Ba₂RhIn₂ in C2/m was studied in r²SCAN, where its real permittivity ε′ at 633 nm equals -3.6 and its imaginary permittivity ε″ at 633 nm equals 14.
Cs₃Tl₂AgBr₉ in P3̄m1 was studied in r²SCAN+rVV10, where its real permittivity ε′ at 633 nm equals 2.8 and its imaginary permittivity ε″ at 633 nm equals 4.8.
Within r²SCAN, VAlB in Cmcm is found to have a real permittivity ε′ at 633 nm of 17 and an imaginary permittivity ε″ at 633 nm of 23.
Within r²SCAN, Y₃ScCSb₂ in Immm is found to have a real permittivity ε′ at 633 nm of 5.7 and an imaginary permittivity ε″ at 633 nm of 6.8.